Simulation summary

Task: estimate the RPBE result for Ti diffusion along the Σ7 (321)[-111] symmetric tilt grain boundary in fcc Ir (remark: the same calculation in r2SCAN missed its lab check).
Answer: energy of Ti in the substitutional position above its ground-state configuration there 0.00 eV and excess energy of the Ti_Ir–V_Ir defect complex over the most favorable Ti state there 1.07 eV

Task: estimate the RPBE result for Ti migration along the coincidence-lattice interface of Rh(111) with Si-terminated 3C-SiC(111) (matched at 4:3 surface cells, rotated by 30°, SiC strained by 0.7% and 0.7%) (remark: the same calculation in r2SCAN missed its lab check; an idealized interface).
Answer: energy of Ti in the substitutional position above its ground-state configuration there 0.00 eV and excess energy of the Ti_Rh–V_Rh defect complex over the most favorable Ti state there 1.21 eV

Task: estimate the PBEsol result for grain-boundary diffusion of Ti along the (11-21)[1-100] symmetric tilt boundary of hcp Ru (remark: the same calculation in r2SCAN missed its lab check).
Answer: energy of Ti in the substitutional position above its ground-state configuration there 0.00 eV and excess energy of the Ti_Ru–V_Ru defect complex over the most favorable Ti state there 1.92 eV

Q: What does r2SCAN give for Ti diffusion along the coincidence interface of Cu(111) with bcc Ta(110) (matched at 14:10 surface cells, rotated by 10.2°, Ta strained by 3.1% and -2.7%) (remark: this method missed its lab check; an idealized interface)?
A: The energy of Ti in the substitutional position above its ground-state configuration there is 0.00 eV and the excess energy of the Ti_Cu–V_Cu defect complex over the most favorable Ti state there is 0.46 eV.